{"compound": "Sc4AuGa3", "space_group": "Pmm2", "system": "neutral Sc vacancy (next to 1 Au and 6 Ga), 32-atom cell", "method": "r2SCAN meta-GGA", "density of states within about 0.4 eV of the Fermi level [states/eV per atom]": 0.719}
{"compound": "tetragonal lead diselenide (PbSe2)", "space_group": "I4/mcm, tetragonal", "system": "Bi_Se, 1 in every 16 substituted", "method": "DFT-LDA", "theoretical gap between filled and empty levels [eV]": 0.000}
{"compound": "rhombohedral chromium disulfide (CrS2)", "space_group": "R3m, rhombohedral", "method": "r2SCAN+D3(BJ)", "mean electron mass [electron masses]": 1.24}
{"compound": "orthorhombic La3Y2Sc4Ga6", "space_group": "F222, orthorhombic", "method": "PET-MAD-S 1.6 (machine-learned potential)", "volume [Å³ per atom]": 25.2}
{"compound": "orthorhombic cobalt sulfarsenide (CoAsS)", "space_group": "Pmn21, orthorhombic", "system": "(010) slab, d_slab = 4.5 Å", "method": "r2SCAN+SOC", "density of states within about 0.2 eV of the Fermi level [states/eV per atom]": 0.511}
{"compound": "orthorhombic Ag2SnTe3", "space_group": "Cmc21, orthorhombic", "method": "HISS", "mean electron mass [electron masses]": 0.11}
{"compound": "Cs2Sb2Al2O7", "space_group": "P-3m1", "method": "r2SCAN meta-GGA", "volume [Å³ per atom]": 19.6}
{"compound": "monoclinic ordered Hf0.25Ti0.75O2", "space_group": "Cm, monoclinic", "system": "neutral v_O (site 5 of 8), 36-atom supercell, referenced to the pure elements", "method": "r2SCAN+rVV10", "remark": "doubtful: it includes the strain energy of another functional's geometry", "defect formation energy [eV]": 6.44}
{"compound": "monoclinic ReMo2WB8", "space_group": "Pm, monoclinic", "method": "DFT (PBEsol)", "volume [Å³ per atom]": 9.0}
{"compound": "monoclinic Sc4GeO8", "space_group": "C2/m, monoclinic", "method": "r2SCAN+D3(BJ)-ATM", "remark": "doubtful", "mean electron mass [electron masses]": 0.98}
{"compound": "scheelite-type yttrium orthovanadate", "system": "Ir_V, 25% Ir-doped", "measured": "undoped YVO4 (I41/amd): band gap 3.8 eV", "method": "r2SCAN0", "theoretical widest gap near the Fermi level [eV]": 2.993, "theoretical gap between filled and empty levels [eV]": 2.993, "net spin moment of the cell [μB]": 2, "largest spin moment on one atom [μB]": 0.970}
{"compound": "orthorhombic Sr6IrRh", "space_group": "Amm2, orthorhombic", "system": "neutral v_Sr (site 2 of 4), 24-atom supercell, referenced to the pure elements", "method": "rev-vdW-DF2", "remark": "doubtful: it includes the strain energy of another functional's geometry", "defect formation energy [eV]": 2.09}
{"compound": "Po6Bi2As4Se3", "space_group": "C2/m", "method": "PET-MAD-S 1.6+D3(BJ) (machine-learned potential)", "volume [Å³ per atom]": 29.9}
{"compound": "orthorhombic Hf3GaC", "space_group": "Cmcm, orthorhombic", "system": "neutral Hf_Ga, calculated in a cell of 30 atoms", "method": "HSE12s", "density of states within about 0.4 eV of the Fermi level [states/eV per atom]": 0.431}
{"compound": "monoclinic MgSc6Ir5", "space_group": "C2/m, monoclinic", "system": "Pt_Ir (site 1 of 3), 1 in every 10 substituted", "method": "HSE06 hybrid DFT", "density of states within about 0.4 eV of the Fermi level [states/eV per atom]": 0.242}
{"compound": "Ti4In", "system": "(010)-cut slab, approximately 8 Å in thickness, {001}-oriented in the parent tetragonal frame, tin in place of the outermost indium", "method": "r2SCAN meta-GGA", "density of states within about 0.2 eV of the Fermi level [states/eV per atom]": 0.858, "spin polarisation near the Fermi level [%]": 31.41, "largest spin moment on one atom [μB]": 1.312}
{"compound": "Cd3Hg2Te5", "space_group": "Cm", "system": "S substituting for Te (next to 4 Cd), 1 in 15", "method": "HSE06 hybrid DFT", "theoretical widest gap near the Fermi level [eV]": 0.751, "theoretical gap between filled and empty levels [eV]": 0.751}
{"compound": "Hf2AlGe4", "space_group": "P-4m2", "system": "W substituting for Hf, 1 in 8", "method": "DFT (PBEsol)", "substitution energy [eV]": 2.07}
{"compound": "tetragonal NiAu3", "space_group": "I4/mmm, tetragonal", "system": "Pd_Au (site 3 of 3), 16.7% Pd-doped", "method": "HSE06 hybrid DFT", "density of states within about 0.4 eV of the Fermi level [states/eV per atom]": 0.516}
{"compound": "ZrRhCuIn", "system": "(110)-cut slab, approx. thickness 9 Å, Au instead of the outermost Cu", "method": "HSE06 hybrid DFT", "work function [eV]": 4.13}
{"compound": "trigonal In5AlN6", "space_group": "P3m1, trigonal", "system": "neutral v_In (site 4 of 5), calculated in a cell of 36 atoms", "method": "r2SCAN meta-GGA", "net spin moment of the cell [μB]": 3, "largest spin moment on one atom [μB]": 0.582}
{"compound": "monoclinic Mg5CuO6", "space_group": "C2/m, monoclinic", "system": "Ag_Cu, 1 in every 4 substituted", "method": "r2SCAN+rVV10", "remark": "doubtful: a missing or small moment may come from starting with too little spin, or none", "net spin moment of the cell [μB]": 2}
{"compound": "monoclinic Rb2IrO2F4", "space_group": "C2/m, monoclinic", "method": "DFT (PBEsol)", "energy of formation [eV per atom]": -1.82}
{"compound": "Ta2WCN2", "space_group": "P3m1", "system": "neutral N vacancy (next to 3 Ta and 3 W), 24-atom cell, from the pure elements", "method": "DFT (PBEsol)", "defect formation energy [eV]": 4.57}